Computed values

At the ωB97M-V//r2SCAN+rVV10 level, the reaction OH* + BuSH → SBu* + H2O (BuSH = butanethiol) on amorphous SiO₂ with 4.1 OH/nm² (A = 1.45 nm² per cell) (remark: r2SCAN+rVV10 missed its lab check on barriers; one patch of a glass that a learned potential made; the slab has a lower form) shows a transition-state energy relative to the adsorbed state of 1.73 eV and a TS energy relative to separated reactants of 0.79 eV. At the r2SCAN+rVV10 level, the etch step (*Si)SiF3 + F(g) → *Si• + SiF4(g) (F• breaking the last Si-Si back bond; once the site has reacted with 2 F2) on Si(111), with one F on each top Si atom (1.15 nm² cell) (remark: this method missed its lab check on barriers; an adsorbed atom starts beneath the surface; no saddle was found; semilocal DFT tends to lower or remove radicals' barriers) shows a forward activation energy, relative to the initial state (IS) of 0.00 eV.